## CaB2N3H13 in P21/c
r2SCAN+D3(BJ) results
energy of formation: -0.5 eV/atom

## Cd₂Hg₂S₂SeTe in Amm2
r2SCAN+D3(BJ) results
remark: doubtful: it includes the strain energy of another functional's geometry
energy of formation: -0.4 eV/atom

## TlCdFBr₂ in P2₁/m, 2D form, thickness 1 layer
r2SCAN+rVV10 results
energy of formation: -1.5 eV/atom

## LaIrIn₄ in Pmma
SOGGA results
remark: doubtful: it includes the strain energy of another functional's geometry
energy of formation: -0.4 eV/atom

## W₃TaMo₂Al₂ in Pmm2
DFT-PBEsol results
energy of formation: -0.2 eV/atom

## Ca₄GeTe₄S in I4
DFT-HSE06 results
energy of formation: -1.5 eV/atom

## CsRu₂As₂ in I4/mmm
DFT-HSE06 results
remark: doubtful: it includes the strain energy of another functional's geometry
energy of formation: -0.5 eV/atom

## LaYBC₂ in I4mm
DFT-r2SCAN results
energy of formation: -0.5 eV/atom

## V₃Mo₂Cr₄ in P-3m1
DFT-HSE06 results
remark: doubtful: it includes the strain energy of another functional's geometry
energy of formation: 0.4 eV/atom

## ScPd₁₄Zn in P4/mmm
TM results
remark: doubtful: it includes the strain energy of another functional's geometry
energy of formation: -0.3 eV/atom

## diindium pentatelluride (In₂Te₅) in C2/m, 2D form, thickness 1 layer
PET-OMAD-S+D3(BJ) (machine-learned potential) results
energy of formation: 0.0 eV/atom

## Ru₄Co₄Au in I4/mmm
DFT-PBEsol results
energy of formation: 0.2 eV/atom

## TaNb3C2 in Pmn21
DFT-HSE06 results
remark: doubtful: it includes the strain energy of another functional's geometry
energy of formation: -0.7 eV/atom

## Hf₅TiCuTe₂ in Amm2
DFT-PBEsol results
energy of formation: -0.4 eV/atom

## RaN2 in C2/c
DFT-r2SCAN results
energy of formation: -0.5 eV/atom

## Rb₂Li₂Zn₂TeS₃ in C2
DFT-HSE06 results
energy of formation: -1.2 eV/atom

## TiIr₃ in P6₃/mmc
DFT-PBEsol results
energy of formation: -0.7 eV/atom

## W₂Mo₃S₄Se₆ in Cm, 2D form, thickness 1 layer
r2SCAN+D3(BJ) results
energy of formation: -0.8 eV/atom

## NiPtBi3 in P21/m
DFT-HSE06 results
energy of formation: -0.2 eV/atom

## HgGePAs in Cc
MACE-MPA-0 (machine-learned potential) results
energy of formation: 0.0 eV/atom

## BaSr2In3 in P4/mmm
r2SCAN+SOC results
energy of formation: -0.5 eV/atom

## Zr₄N₅ in I4/m
DFT-HSE06 results
remark: doubtful: it includes the strain energy of another functional's geometry
energy of formation: -1.7 eV/atom

## PbGe₃O₈ in P2
DFT-r2SCAN results
energy of formation: -1.6 eV/atom

## V3CrRh20 in Fmm2
r2SCAN+rVV10 results
energy of formation: -0.2 eV/atom